Simulation summary

Q: What does hybrid DFT (HSE06) give for a C-on-Si antisite defect adjacent to a C-on-Si antisite defect in 3C-SiC (F-43m, cubic) (in its lowest form at each charge) (remark: a charge isn't stable at this strain; not checked against measurements)?
A: The change in defect formation energy at -1.5% volumetric strain under hydrostatic deformation, charge state +1, Fermi level at the VBM is -351 meV and the formation energy relative to the unstrained crystal at -2% biaxial strain in the (001) plane, most stable orientation, defect charge +1, Fermi energy at the valence band edge is -606 meV.

Task: estimate the hybrid DFT (HSE06) result for a vanadium substitutional on Zr in monoclinic ZrO2 (P21/c, monoclinic) (in its lowest form at each charge) (remark: the supercell may bias an open shell's anisotropy; not checked against measurements).
Answer: formation energy relative to the unstrained crystal at -1.5% hydrostatic volume strain, defect charge 0 -101 meV, formation energy relative to the unstrained crystal at +1.5% hydrostatic volume strain, defect charge 0 74 meV, ΔE_form (-2% biaxial strain, (001) plane, q = 0) -334 meV, ΔE_form (+2% biaxial strain, (001) plane, q = 0) 222 meV, ΔE^f (q = 0, σ ∥ [100], ε = -1%) -27 meV and ΔE^f (q = 0, σ ∥ [100], ε = +1%) 28 meV

Q: What does hybrid DFT (HSE06) give for a Hf substitutional on La adjacent to the La vacancy in A-La2O3 (in its lowest form at each charge) (remark: the supercell may bias an open shell's anisotropy; not checked against measurements)?
A: The change in defect formation energy at -1.5% volumetric strain under hydrostatic deformation, charge state -3, Fermi level at the VBM is 51 meV, the change in defect formation energy at +1.5% volumetric strain under hydrostatic deformation, charge state -3, Fermi level at the VBM is -93 meV, the ΔE_form (-2% biaxial strain, (001) plane, q = -3, EF at VBM) is 13 meV, the ΔE_form (+2% biaxial strain, (001) plane, q = -3, EF at VBM) is -571 meV, the formation energy at -1% strain under [100] uniaxial stress relative to the unstrained crystal, charge state -3, energetically most favourable orientation, Fermi level at the valence band maximum is -104 meV and the formation energy at +1% strain under [100] uniaxial stress relative to the unstrained crystal, charge state -3, energetically most favourable orientation, Fermi level at the valence band maximum is -102 meV.

Q: What does hybrid DFT (HSE06) give for C on Si's site next to Mg on Si's site in beta-Si3N4 (P63/m) (in its lowest form at each charge) (remark: the supercell may bias an open shell's anisotropy; not checked against measurements)?
A: The change in defect formation energy at -1.5% volumetric strain under hydrostatic deformation, charge state -1, Fermi level at the VBM is 110 meV, the change in defect formation energy at +1.5% volumetric strain under hydrostatic deformation, charge state -1, Fermi level at the VBM is -124 meV, the ΔE_form (-2% biaxial strain, (001) plane, q = -1, EF at VBM) is 368 meV, the ΔE_form (+2% biaxial strain, (001) plane, q = -1, EF at VBM) is -558 meV, the formation energy at -1% strain under [100] uniaxial stress relative to the unstrained crystal, charge state -1, energetically most favourable orientation, Fermi level at the valence band maximum is -62 meV and the formation energy at +1% strain under [100] uniaxial stress relative to the unstrained crystal, charge state -1, energetically most favourable orientation, Fermi level at the valence band maximum is -187 meV.

Q: What does hybrid DFT (HSE06) give for an Ag substitutional on Zn adjacent to a Li substitutional on Zn in wurtzite ZnO (in its lowest form at each charge) (remark: not checked against measurements)?
A: The formation energy relative to the unstrained crystal at -1.5% hydrostatic volume strain, defect charge 0 is 50 meV, the formation energy relative to the unstrained crystal at +1.5% hydrostatic volume strain, defect charge 0 is -58 meV, the ΔE_form (-2% biaxial strain, (001) plane, q = 0) is 125 meV, the ΔE_form (+2% biaxial strain, (001) plane, q = 0) is -177 meV, the strain-induced shift in formation energy for the lowest-energy defect orientation, uniaxial stress along [100], -1% strain, q = 0 is 0 meV and the strain-induced shift in formation energy for the lowest-energy defect orientation, uniaxial stress along [100], +1% strain, q = 0 is -50 meV.

Q: What does hybrid DFT (HSE06) give for a Zr substitutional on Sc adjacent to H in an interstitial position in cubic Sc2O3 (Ia-3, cubic) (in its lowest form at each charge) (remark: the pair may not be bound; not checked against measurements)?
A: The change in defect formation energy at -1.5% volumetric strain under hydrostatic deformation, charge state -2, Fermi level at the VBM is 174 meV, the change in defect formation energy at +1.5% volumetric strain under hydrostatic deformation, charge state -2, Fermi level at the VBM is -173 meV, the formation energy relative to the unstrained crystal at -2% biaxial strain in the (001) plane, most stable orientation, defect charge -2, Fermi energy at the valence band edge is 147 meV, the formation energy relative to the unstrained crystal at +2% biaxial strain in the (001) plane, most stable orientation, defect charge -2, Fermi energy at the valence band edge is -426 meV, the formation energy at -1% strain under [110] uniaxial stress relative to the unstrained crystal, charge state -2, energetically most favourable orientation, Fermi level at the valence band maximum is -5 meV and the formation energy at +1% strain under [110] uniaxial stress relative to the unstrained crystal, charge state -2, energetically most favourable orientation, Fermi level at the valence band maximum is -105 meV.

Q: What does hybrid DFT (HSE06) give for N on O's site next to Zn on Al's site in α-Al2O3 (R-3c) (in its lowest form at each charge) (remark: the supercell may bias an open shell's anisotropy; not checked against measurements)?
A: The change in defect formation energy at -1.5% volumetric strain under hydrostatic deformation, charge state -1, Fermi level at the VBM is 191 meV, the change in defect formation energy at +1.5% volumetric strain under hydrostatic deformation, charge state -1, Fermi level at the VBM is -188 meV, the ΔE_form (-2% biaxial strain, (001) plane, q = -1, EF at VBM) is 378 meV, the ΔE_form (+2% biaxial strain, (001) plane, q = -1, EF at VBM) is -603 meV, the formation energy at -1% strain under [100] uniaxial stress relative to the unstrained crystal, charge state -1, energetically most favourable orientation, Fermi level at the valence band maximum is 63 meV and the formation energy at +1% strain under [100] uniaxial stress relative to the unstrained crystal, charge state -1, energetically most favourable orientation, Fermi level at the valence band maximum is -110 meV.

Q: What does hybrid DFT (HSE06) give for a Mg substitutional on Ga adjacent to a Zn substitutional on Ga in beta-Ga2O3 (C2/m, monoclinic) (in its lowest form at each charge) (remark: the pair may not be bound; not checked against measurements)?
A: The change in defect formation energy at -1.5% volumetric strain under hydrostatic deformation, charge state -2, Fermi level at the VBM is 115 meV, the change in defect formation energy at +1.5% volumetric strain under hydrostatic deformation, charge state -2, Fermi level at the VBM is -119 meV, the ΔE_form (-2% biaxial strain, (001) plane, q = -2, EF at VBM) is 193 meV, the ΔE_form (+2% biaxial strain, (001) plane, q = -2, EF at VBM) is -445 meV, the ΔE^f (q = -2, EF = Ev, σ ∥ [100], ε = -1%) is 26 meV and the ΔE^f (q = -2, EF = Ev, σ ∥ [100], ε = +1%) is -31 meV.

Q: What does hybrid DFT (HSE06) give for P on Si's site next to P on Si's site in ZrSiO4 (I41/amd) (in its lowest form at each charge) (remark: the pair may not be bound; not checked against measurements)?
A: The change in defect formation energy at -1.5% volumetric strain under hydrostatic deformation, charge state -2, Fermi level at the VBM is 216 meV, the change in defect formation energy at +1.5% volumetric strain under hydrostatic deformation, charge state -2, Fermi level at the VBM is -239 meV, the ΔE_form (-2% biaxial strain, (001) plane, q = -2, EF at VBM) is 91 meV, the ΔE_form (+2% biaxial strain, (001) plane, q = -2, EF at VBM) is -191 meV, the formation energy at -1% strain under [100] uniaxial stress relative to the unstrained crystal, charge state -2, energetically most favourable orientation, Fermi level at the valence band maximum is 11 meV and the formation energy at +1% strain under [100] uniaxial stress relative to the unstrained crystal, charge state -2, energetically most favourable orientation, Fermi level at the valence band maximum is -38 meV.

Task: estimate the hybrid DFT (HSE06) result for a N substitutional on O adjacent to a Nb substitutional on Hf in monoclinic HfO2 (P21/c, monoclinic) (in its lowest form at each charge) (remark: the supercell may bias an open shell's anisotropy; not checked against measurements).
Answer: change in defect formation energy at -1.5% volumetric strain under hydrostatic deformation, charge state -1, Fermi level at the VBM 20 meV, change in defect formation energy at +1.5% volumetric strain under hydrostatic deformation, charge state -1, Fermi level at the VBM 1 meV, ΔE_form (-2% biaxial strain, (001) plane, q = -1, EF at VBM) 109 meV, ΔE_form (+2% biaxial strain, (001) plane, q = -1, EF at VBM) -62 meV, ΔE^f (q = -1, EF = Ev, σ ∥ [100], ε = -1%) 50 meV and ΔE^f (q = -1, EF = Ev, σ ∥ [100], ε = +1%) -47 meV

Task: estimate the hybrid DFT (HSE06) result for a Mn substitutional on Ga adjacent to H in an interstitial position in wurtzite GaN (in its lowest form at each charge) (remark: not checked against measurements).
Answer: formation energy relative to the unstrained crystal at -1.5% hydrostatic volume strain, defect charge 0 174 meV, formation energy relative to the unstrained crystal at +1.5% hydrostatic volume strain, defect charge 0 -171 meV, ΔE_form (-2% biaxial strain, (001) plane, q = 0) 345 meV, ΔE_form (+2% biaxial strain, (001) plane, q = 0) -335 meV, strain-induced shift in formation energy for the lowest-energy defect orientation, uniaxial stress along [100], -1% strain, q = 0 56 meV and strain-induced shift in formation energy for the lowest-energy defect orientation, uniaxial stress along [100], +1% strain, q = 0 -60 meV

Q: What does hybrid DFT (HSE06) give for a substitutional S dopant adjacent to O in an interstitial position in Si-I (in its lowest form at each charge)?
A: The change in defect formation energy at -1.5% volumetric strain under hydrostatic deformation, charge state +1, Fermi level at the VBM is 120 meV, the change in defect formation energy at +1.5% volumetric strain under hydrostatic deformation, charge state +1, Fermi level at the VBM is -122 meV, the formation energy relative to the unstrained crystal at +2% biaxial strain in the (001) plane, most stable orientation, defect charge +1, Fermi energy at the valence band edge is -88 meV, the formation energy at -1% strain under [110] uniaxial stress relative to the unstrained crystal, charge state +1, energetically most favourable orientation, Fermi level at the valence band maximum is 33 meV and the formation energy at +1% strain under [110] uniaxial stress relative to the unstrained crystal, charge state +1, energetically most favourable orientation, Fermi level at the valence band maximum is -112 meV.

Q: What does hybrid DFT (HSE06) give for O on N's site next to Ti on Al's site in wurtzite AlN (P63mc) (in its lowest form at each charge) (remark: not checked against measurements)?
A: The change in defect formation energy at -1.5% volumetric strain under hydrostatic deformation, charge state +1, Fermi level at the VBM is 70 meV, the change in defect formation energy at +1.5% volumetric strain under hydrostatic deformation, charge state +1, Fermi level at the VBM is -68 meV, the ΔE_form (-2% biaxial strain, (001) plane, q = +1, EF at VBM) is 94 meV, the ΔE_form (+2% biaxial strain, (001) plane, q = +1, EF at VBM) is -101 meV, the formation energy at -1% strain under [100] uniaxial stress relative to the unstrained crystal, charge state +1, energetically most favourable orientation, Fermi level at the valence band maximum is 3 meV and the formation energy at +1% strain under [100] uniaxial stress relative to the unstrained crystal, charge state +1, energetically most favourable orientation, Fermi level at the valence band maximum is -21 meV.

Task: estimate the hybrid DFT (HSE06) result for La on Hf's site next to Si on Hf's site in HfSiO4 (I41/amd) (in its lowest form at each charge) (remark: the pair may not be bound; not checked against measurements).
Answer: change in defect formation energy at -1.5% volumetric strain under hydrostatic deformation, charge state -3, Fermi level at the VBM 632 meV, change in defect formation energy at +1.5% volumetric strain under hydrostatic deformation, charge state -3, Fermi level at the VBM -645 meV, ΔE_form (-2% biaxial strain, (001) plane, q = -3, EF at VBM) 1085 meV, ΔE_form (+2% biaxial strain, (001) plane, q = -3, EF at VBM) -1123 meV, formation energy at -1% strain under [100] uniaxial stress relative to the unstrained crystal, charge state -3, energetically most favourable orientation, Fermi level at the valence band maximum 254 meV and formation energy at +1% strain under [100] uniaxial stress relative to the unstrained crystal, charge state -3, energetically most favourable orientation, Fermi level at the valence band maximum -270 meV

Task: estimate the hybrid DFT (HSE06) result for a C substitutional on As adjacent to a Ga-on-As antisite defect in cubic GaAs (in its lowest form at each charge) (remark: the spin is unsure).
Answer: change in defect formation energy at -1.5% volumetric strain under hydrostatic deformation, charge state -1, Fermi level at the VBM -134 meV, change in defect formation energy at +1.5% volumetric strain under hydrostatic deformation, charge state -1, Fermi level at the VBM 120 meV, formation energy relative to the unstrained crystal at -2% biaxial strain in the (001) plane, most stable orientation, defect charge -1, Fermi energy at the valence band edge -410 meV, formation energy relative to the unstrained crystal at +2% biaxial strain in the (001) plane, most stable orientation, defect charge -1, Fermi energy at the valence band edge -61 meV, formation energy at -1% strain under [110] uniaxial stress relative to the unstrained crystal, charge state -1, energetically most favourable orientation, Fermi level at the valence band maximum -168 meV and formation energy at +1% strain under [110] uniaxial stress relative to the unstrained crystal, charge state -1, energetically most favourable orientation, Fermi level at the valence band maximum -9 meV